DFT results

Q: What does DFT-r2SCAN give for TiZrPb2O6 (P4mm)?
A: The electron DOS mass is 3.19 m₀, the m*_DOS,h is 1.04 m₀, the minimum energy separation to the next conduction band for states near the CBM is 0.11 eV, the minimum directional electron effective mass is 0.75 m₀, the magnitude of the exchange splitting of the conduction band edge is 0.00 eV and the splitting between the lowest and next conduction bands at the conduction band minimum is 0.11 eV.